Task: estimate the Boltzmann equation in r2SCAN, with O's mass set to 8 result for zircon-type LuO4V (I41/amd, #141) (temperature: 300, mass of: O, mass: 8.0).
Answer: directionally averaged κL at 300 K from the r2SCAN phonon BTE with one element's mass altered 9.23 W/(m K), largest eigenvalue of κ_lat (r2SCAN, phonon BTE, T = 300 K, one element's mass altered) 10.83 W/(m K), lowest directional κL at 300 K (r2SCAN, phonon BTE, mass of one element altered) 8.43 W/(m K), κL,max/κL,min at 300 K (r²SCAN, BTE, mass of one element modified) 1.28, mean phonon thermal conductivity of the isotopically pure crystal at 300 K from the Boltzmann transport equation in r2SCAN, with the mass of one element altered 9.23 W/(m K) and mean phonon Γ/ω at 300 K (r2SCAN BTE, atomic mass of one species altered) 2.17 %

Q: What does PBEsol give for Sr4PtCu3 (Pmm2)?
A: The ΔHf is -0.24 eV per atom.